Calculated properties

r2SCAN meta-GGA gives Y2Si2O7 (1 0 3) in P2_1/m, monoclinic (Si (out of SiO2) termination above a half layer of Y2O3, 2 O (out of SiO2) and SiO2) a surface energy of 1.44 J/m2.
r2SCAN+rVV10 with HSE06 band edges gives a missing In atom (v_In) in ScInTe3 in Cmc2_1, orthorhombic (at the chemical potential limit most favorable to the defect) (remark: further charges may be stable) a formation energy with Fermi level at valence band top (charge +3) of 2.23 eV, a formation energy with Fermi level at valence band top (charge +2) of 1.90 eV, a formation energy with Fermi level at valence band top (charge +1) of 1.62 eV, a formation energy with Fermi level at valence band top (charge -1) of 2.07 eV, a formation energy with Fermi level at valence band top (charge -2) of 2.61 eV and a formation energy with Fermi level at valence band top (charge -3) of 3.33 eV.